Calculated properties

HSE06 hybrid DFT gives TlHI2 (space group C2/c) a calculated Eg (direct) of 3.920 eV.
DFT-LDA predicts that Rb2PtSe2 (space group Immm) ((100) in-plane biaxial strain of +3.6%, no out-of-plane cell relaxation) has a calculated Eg (direct) of 1.339 eV.
HSE06 hybrid DFT predicts that LaTaO4 (space group Cmc21) has a calculated Eg (direct) of 5.026 eV.
Experimentally, unstrained LiTaO3 (R3c) has a smallest direct gap of 4.9 eV (298 K). evGW0@r²SCAN gives ferroelectric LiTaO3 (space group R3c) ((10-10)-plane biaxial strain: +1.6%) a calculated Eg (direct) of 5.822 eV.